First-principles data

At the DFT-HSE06 level, Y2Se3S in P1 shows a computed energy gap of 2.4 eV.
At the r²SCAN+SOC level, BeZnTe2 in I-42d shows a computed energy gap of 2.1 eV.